Simulation summary

baddeleyite-type hafnium dioxide, hydrogen-nitrogen pair (H_i–N_i), net spin 1 μB at charge -1 and 0 μB at charge -2, in a metastable form at charge -2 by DD-r2SCAN + one-dimensional multiphonon theory with HSE06 coupling (remark: one charge is never the lowest (negative U); the same atoms are lower as another defect; other routes probably dominate; depends on where the coupling is taken; such values missed their lab check badly, and real capture can be far faster) -> direct multiphonon capture cross-section at 300 K (electron capture at charge -1) 8.4e-22 cm²